Calculated properties

LDA on r2SCAN+rVV10 geometries predicts that an unsupported 8-cation-layer (011) slab cleaved from ferroelectric o-Hf₀.₅Zr₀.₅O₂ (Pca21) (polar axis c, Hf and Zr in alternate planes, with 3 H2O taken up on each face per 37 Å² cell) (remark: the same calculation in r2SCAN+rVV10 missed its lab check; includes the effect of the field from its faces' net charge; the bare film is only metastable) has an average adsorption energy E_ads per H₂O molecule, referenced to the clean slab (negative if favourable) of -1.738 eV.